When SrMg<sub>5</sub>P<sub>4</sub> in P-3m1 is calculated with HSE06 hybrid DFT, the electron effective mass is 0.48 m_e.
When ZrNbGa in I4/mmm is calculated with DFT (PBEsol), the volume is 18.4 Å³/atom.